Computed values

hcp Ru (11-24)[1-100] symmetric tilt grain boundary containing Mg (one segregated atom for every 0.65 nm² of boundary) was studied in DFT-r2SCAN (remark: not checked against measurements; the host has moments that may be an artifact), where its segregation energy to the free surface, referenced to a substitutional solute in bulk Ru, most favourable site on either fracture surface (negative favours segregation) equals -2.50 eV.
Within DFT-r2SCAN, F at the Ru/Ti coincidence interface (Ru(0001) ∥ Ti(0001)) (area per solute 1.01 nm², surface cell ratio 16:13, relative rotation 13.9°, residual Ti strain 2.2% / 2.2%) (remark: not checked against measurements; an idealized interface, with no sites tried inside the Ti; a lower structure may exist; a lower, rearranged form isn't counted; the conductor would break within itself first) is found to have an energy change on moving the solute from a substitutional site in bulk ruthenium to the titanium fracture surface (negative if bound) of -7.55 eV.